Simulation summary

At the HSE12s level, Ca8Te3SeF8 (C2/m) (lattice parameters set to Ca8Te3SeH8 values) shows a calculated band gap of 2.55 eV. According to r2SCAN meta-GGA, Bi2O3 (P-421c) has an onset of strong absorption (10 per μm) of 3.244 eV, a reflectance at 589 nm of 20.37 %, a refractive index at 589 nm of 2.645, an extinction coefficient at 589 nm of 0.014, a refractive index at 193 nm of 2.130 and an extinction coefficient at 193 nm of 1.720. Experiment gives Bi2O3 (P21/c) a refractive index of 2.48 (at 580 nm). At the PBEsol+U level, Pb2NiF6 (P-3m1) shows a calculated band gap of 3.68 eV. According to GGA-PBEsol, Cu2Fe (P2_1/m) (strained +1.5% in shear between [100] and [010]) (remark: not the ground state) has a mean distance to the nearest neighbour of 2.487 Å, a shortest distance from Cu to its first shell of neighbours of 2.495 Å and a longest distance from Cu to its first shell of neighbours of 2.576 Å.